Simulation summary

orthorhombic NH₂F₇ (Cmm2) by HSE → calculated smallest direct band-gap energy Eg,dir 6.43 eV